{"formula": "TiNb10VB24", "sg": "P-6m2, hexagonal", "case": "compare: mixture", "xc": "LDA", "theoretical E_g (LDA) [eV]": 0.00}